First-principles data

Q: What does DFT (PBEsol) give for tetragonal ordered PbS0.25Te0.5Se0.25 in I4/mmm?
A: The theoretical bandgap energy is 0.16 eV.

Task: estimate the Stillinger-Weber (force field) result for Zn2STe in I-42d.
Answer: elastic tensor component C44 44.19 GPa, Poisson's ratio from the Hill-averaged bulk and shear moduli 0.332, longitudinal sound velocity v_l (polycrystalline) 5.241 km/s, polycrystalline transverse sound velocity 2.630 km/s and θ_D from elastic constants 303.7 K

Task: estimate the hybrid DFT (HSE06) result for a (110)-oriented surface of tetragonal Ni2GaSi in P4/mmm (3.9 Å film) (remark: doubtful: it includes the strain energy of another functional's geometry).
Answer: surface energy γ 1.20 J/m2

Task: estimate the DFT (PBEsol) result for a (100)-oriented surface of orthorhombic MgCd2S3 in Cmc2_1 (18.4 Å film).
Answer: ionization energy 6.36 eV

Q: What does HISS give for a neutral copper vacancy (site 2 of 2) in orthorhombic La4Cu3S4O4 in Fmm2 (30-atom cell) (remark: doubtful: the run may have ended in a false, metastable or unconverged electronic or spin state)?
A: The density of states N(E) averaged over approximately E_F ± 0.4 eV is 0.302 states/eV per atom.

Q: What does DFT (PBEsol) give for the (010) surface of Ga2O3 in Pbcn (7.5 Å film)?
A: The ionization energy is 6.64 eV.

Q: What does rSCAN give for a (10-10)-oriented surface of trigonal Ca2CdO3 in P-3m1 (8.8 Å film)?
A: The ionization energy is 3.60 eV.

Q: What does DFT (r2SCAN) give for the (110) surface of CaAg2TeSe4 in Imma (8.5 Å film)?
A: The ionization energy is 4.89 eV.

Task: estimate the hybrid DFT (HSE06) result for a (100)-oriented surface of orthorhombic ScCuB in Cmcm (6.8 Å film).
Answer: theoretical bandgap energy 0.00 eV

Q: What does DFT (r2SCAN) give for tetragonal CaCu2GeS4 in I-42m (remark: doubtful)?
A: The electron effective mass is 0.74 m_e.

Task: estimate the MACE-MPA-0 (machine-learned potential) result for the neutral oxygen interstitial in rhombohedral Sn2Si4CGe5 in R3 (24-atom cell, from the pure elements).
Answer: ΔE_f -3.08 eV

Task: estimate the SG4 result for tetragonal Mg2La3Ag in P4/mmm.
Answer: theoretical bandgap energy 0.00 eV

Q: What does PET-MAD-S 1.6 (machine-learned potential) give for the (11-20) surface of MgCdSeTe in R3m (11.0 Å film)?
A: The surface energy γ is 0.35 J/m2.

Q: What does DFT (PBEsol) give for the (001) surface of La2Rh2Zn in C2/c (7.7 Å film)?
A: The work function is 3.60 eV.

Task: estimate the WC result for a (010)-oriented surface of monoclinic MgMnF4 in C2/c (10.8 Å film).
Answer: ionization energy 5.74 eV

Q: What does MACE-MPA-0 (machine-learned potential) give for the neutral oxygen interstitial in orthorhombic Si3C in Cmcm (32-atom cell, C-rich) (remark: doubtful: it relaxed to a cell whose proportions differ from the given one's by over 8%)?
A: The ΔE_f is -2.74 eV.

Task: estimate the PBEsol+DMFT result for cubic perovskite BaMoO3 in Pm-3m.
Answer: largest long-lived d-shell local moment in the paramagnetic state 0.494 μ_B and highest instantaneous on-site magnetic moment of the d electrons 1.790 μ_B

Q: What does DFT (r2SCAN) give for a titanium atom occupying a tungsten lattice site in hexagonal WO3 in P6/mmm (16.7% Ti) (remark: doubtful)?
A: The M_tot per cell is 2 μ_B and the max. atomic spin moment m_s is 0.227 μ_B.

Task: estimate the rVV10 result for Ta4BiS7 in C2/m (close pair).
Answer: density of states N(E) averaged over approximately E_F ± 0.4 eV 0.528 states/eV per atom

Task: estimate the DFT (r2SCAN) result for a cobalt atom occupying an aluminum lattice site (site 5 of 7) in triclinic WAl4 in P1 (1 in 24).
Answer: density of states N(E) averaged over approximately E_F ± 0.4 eV 0.387 states/eV per atom

Q: What does hybrid DFT (HSE06) give for monoclinic ordered Sr0.5Ca1.5RuGa in Cm?
A: The theoretical bandgap energy is 0.00 eV.

Q: What does r2SCAN+D3(BJ)-ATM give for a tellurium atom occupying an arsenic lattice site (site 1 of 4) in rhombohedral CdAl4As4Se in R3m (1 in 16)?
A: The energy of substitution is 1.23 eV.

Task: estimate the hybrid DFT (HSE06) result for a (100)-oriented surface of orthorhombic ordered In0.6Al0.4P0.4As0.6 in Imm2 (6.2 Å film).
Answer: surface energy γ 0.73 J/m2

Task: estimate the MACE-MPA-0 (machine-learned potential) result for a hafnium atom occupying a manganese lattice site in tetragonal MnGaGe in P4/nmm (1 in 8).
Answer: energy of substitution 0.06 eV